Ca5GeBi2 (space group Pnma) was studied in r2SCAN+rVV10 shifted to the HSE06 gap, where its n(0) equals 3.48, its high-frequency dielectric constant equals 12.1, its index of refraction n for 589 nm light equals 4.18, its Δn(λ → ∞) equals 0.141, its birefringence at 589 nm equals 0.223 and its photon energy at which the direct absorption coefficient reaches 1 μm⁻¹ equals 0.95 eV.
Li3PaV2Te6 (space group C2/m, No. 12) was studied in r2SCAN+rVV10 shifted to the HSE06 gap, where its n(0) equals 2.93, its high-frequency dielectric constant equals 8.57, its index of refraction n for 589 nm light equals 3.64, its Δn(λ → ∞) equals 0.285, its birefringence at 589 nm equals 0.684 and its photon energy at which the direct absorption coefficient reaches 1 μm⁻¹ equals 2.05 eV.
CuAu2F8 (space group P-1) was studied in r2SCAN+rVV10 shifted to the HSE06 gap, where its n(0) equals 1.76, its high-frequency dielectric constant equals 3.09, its index of refraction n for 589 nm light equals 1.79, its Δn(λ → ∞) equals 0.275, its birefringence at 589 nm equals 0.306 and its Abbe number V_d equals 27.
NaClF6 (space group C2/m) was studied in r2SCAN shifted to the HSE06 gap, where its n(0) equals 1.73, its high-frequency dielectric constant equals 2.99, its index of refraction n for 589 nm light equals 1.79, its Δn(λ → ∞) equals 0.018, its birefringence at 589 nm equals 0.021 and its Abbe number V_d equals 16.
Ag2HgCl4 (space group I-42m, No. 121) was studied in r2SCAN+rVV10 shifted to the HSE06 gap, where its n(0) equals 1.94, its high-frequency dielectric constant equals 3.76, its index of refraction n for 589 nm light equals 2.03, its Δn(λ → ∞) equals 0.048, its birefringence at 589 nm equals 0.045 and its photon energy at which the direct absorption coefficient reaches 1 μm⁻¹ equals 2.56 eV.
Na4BeH6 (space group Cc) was studied in r2SCAN shifted to the HSE06 gap, where its n(0) equals 1.57, its high-frequency dielectric constant equals 2.46, its index of refraction n for 589 nm light equals 1.60, its Δn(λ → ∞) equals 0.007, its birefringence at 589 nm equals 0.007 and its Abbe number V_d equals 23.